DFT results

MS2 run on MnFe₂Co₂Ni₇ (P-4m2) finished: density of states within about 0.4 eV of the Fermi level = 0.519 states/eV per atom, spin polarisation near the Fermi level = -18.39 %, largest spin moment on one atom = 3.259 μB
DFT-PBE run on Hf₂Ta₃V₂C₇ (R3m), ε_biax = -1.2% in the (0001) plane finished: density of states within about 0.4 eV of the Fermi level = 0.342 states/eV per atom
WC run on TaW₃Mo₂N₆ (P3m1) finished: density of states within about 0.4 eV of the Fermi level = 0.504 states/eV per atom
DFT-PBE run on Ti₃Cu₂Al (Pmmn), +2.4% uniaxial strain parallel to [010] finished: density of states within about 0.4 eV of the Fermi level = 0.619 states/eV per atom
PW91 run on InAgO (Cmme) finished: density of states within about 0.4 eV of the Fermi level = 0.137 states/eV per atom
DFT-PBEsol run on ordered Ta₀.₅Nb₀.₅Ru (P4mm), +4.5% biaxial strain in (110), no Poisson relaxation finished: density of states within about 0.4 eV of the Fermi level = 0.826 states/eV per atom, energy relative to the unstrained cell = 94.25 meV/atom, mean in-plane stress, positive in tension = 19.37 GPa
DFT-PBEsol run on PtPdTe₂Se₂ (P3m1), +1% uniaxial strain parallel to [11-20] finished: density of states within about 0.4 eV of the Fermi level = 0.377 states/eV per atom, energy relative to the unstrained cell = 0.708 meV/atom, uniaxial stress, positive in tension = 1.058 GPa
PBE+D3(BJ) run on SnTiSe₄ (P-3m1) finished: density of states within about 0.4 eV of the Fermi level = 0.586 states/eV per atom
revTPSS run on MoCrSb4 (P2/m) finished: density of states within about 0.4 eV of the Fermi level = 0.728 states/eV per atom, largest spin moment on one atom = 2.743 μB
DFT-r2SCAN run on ζ-Fe2N-type W₂C finished: density of states within about 0.4 eV of the Fermi level = 0.457 states/eV per atom
PBE+D3(BJ) run on ordered SnSSe₀.₇₅Te₀.₂₅ (P3m1), +1% uniaxial strain parallel to [11-20] finished: density of states within about 0.4 eV of the Fermi level = 0.160 states/eV per atom, energy relative to the unstrained cell = 0.594 meV/atom, uniaxial stress, positive in tension = 0.819 GPa
DFT-r2SCAN run on Zr3Si (P42/n) finished: density of states within about 0.4 eV of the Fermi level = 0.918 states/eV per atom
vdW-DF run on AlB₃P₄ (Imm2) finished: density of states within about 0.4 eV of the Fermi level = 0.174 states/eV per atom
DFT-r2SCAN run on HfZrNb2W2 (Pmma) (remark: doubtful) finished: density of states within about 0.4 eV of the Fermi level = 0.821 states/eV per atom
DFT-PBE run on CoAl (P6₃/mmc), nonmagnetic calculation finished: density of states within about 0.4 eV of the Fermi level = 0.983 states/eV per atom
DFT-r2SCAN run on ordered Ta₀.₂₅Nb₀.₇₅Se₂ (P2/m), +1.5% axial strain along [100] at fixed cross-section finished: density of states within about 0.4 eV of the Fermi level = 0.603 states/eV per atom, energy relative to the unstrained cell = 1.277 meV/atom, uniaxial stress, positive in tension = 1.131 GPa
DFT-r2SCAN run on RuCo2NiSi8 (P2/m), -3.6% biaxial strain in the (100) plane finished: density of states within about 0.4 eV of the Fermi level = 0.329 states/eV per atom
DFT-PBE run on VNb2TaO8 (P2/m), -1.5% biaxial strain in the (100) plane (remark: doubtful) finished: density of states within about 0.4 eV of the Fermi level = 0.439 states/eV per atom, largest spin moment on one atom = 1.506 μB, energy relative to the unstrained cell = 3.976 meV/atom, mean in-plane stress, positive in tension = -3.484 GPa
DFT-PBE run on ordered SnSe₀.₅Te₁.₅ (P3m1) (remark: doubtful) finished: density of states within about 0.4 eV of the Fermi level = 0.569 states/eV per atom
revPBE run on InH₃ (Pm-3m) finished: density of states within about 0.4 eV of the Fermi level = 0.115 states/eV per atom
WC run on LiRu₆P₄ (P-6m2) finished: density of states within about 0.4 eV of the Fermi level = 0.618 states/eV per atom
DFT-r2SCAN run on RbAgF₃ (Pm-3m), Pm-3m starting model finished: density of states within about 0.4 eV of the Fermi level = 0.279 states/eV per atom, shear modulus (Hill average) = 21.59 GPa, Young's modulus (Hill average) = 58.64 GPa, elastic constant C11 = 109.9 GPa, elastic constant C12 = 48.24 GPa, elastic constant C44 = 16.97 GPa
DFT-r2SCAN run on Nb₃WO₈ (Cmmm), ε_biax = +0.75% in the (100) plane finished: density of states within about 0.4 eV of the Fermi level = 0.412 states/eV per atom, energy relative to the unstrained cell = 2.219 meV/atom, mean in-plane stress, positive in tension = 4.398 GPa
DFT-PBEsol run on AgCuAl₃ (P3m1), ε_biax = -0.8% in the (0001) plane finished: density of states within about 0.4 eV of the Fermi level = 0.280 states/eV per atom, energy relative to the unstrained cell = 1.146 meV/atom, mean in-plane stress, positive in tension = -1.481 GPa